formula & symmetry & system & method & result \\
\hline
NiScV2O8 & #2 & - & r2SCAN+U & volumetric mass density 3.83 g/cm^3 \\
CsYCdTe3 & R3m & compare: structure & GGA-PBEsol & GGA-PBEsol atomic volume 36.80 Å³ per atom; E_form at the PBEsol level -1.042 eV per atom \\